r2SCAN, on the structure from r2SCAN run on sulvanite Cu3NbSe4 [P-43m] finished: electronic contribution to the dielectric constant (r2SCAN) = 6.95
r2SCAN, on the structure from HSE06 run on Cu₂ZnB₂S₅ [P1] finished: electronic contribution to the dielectric constant (r2SCAN) = 7.31